DFT results

methylated amorphous SiO2 as a model for SiOCH, with 2.8 Si–CH3 nm⁻² and 1.4 OH nm⁻², bis(ethylcyclopentadienyl)ruthenium adsorbed on a full inhibitor layer of butylphosphonic acid (bound by BuPO3H2 + OH* → PC4H10O3* + H2O; 0.7 per nm²), cell footprint 1.45 nm² by ωB97M-V//r2SCAN+rVV10 (remark: not checked against measurements; one patch of a glass that a learned potential made; the slab may have a lower form) -> molecular adsorption energy (negative if bound) -0.97 eV
W(110) (clean surface), MoCl5 adsorbed on a full inhibitor layer of butylphosphonic acid (bound by BuPO3H2 → PC4H10O3* + ½ H2; 5.4 per nm²), cell footprint 1.48 nm² by r2SCAN+rVV10 (remark: not checked against measurements; the adsorbed precursor is ionized, so this holds only at about one per cell) -> molecular adsorption energy (negative if bound) -2.08 eV
amorphous Si3N4 with surface densities of 4.3 NH2 and 4.3 NH per nm², SiH3Cl adsorbed, cell footprint 1.16 nm² by r2SCAN+rVV10 (remark: not checked against measurements; one patch of a glass that a learned potential made; the slab has a lower form) -> molecular adsorption energy (negative if bound) -0.85 eV